Calculated properties

Compound  Space group  Method  Calculated band gap in the presence of spin-orbit coupling [eV]
tetragonal AlNb5W4  P4/mmm, no. 123  r2SCAN meta-GGA  0.00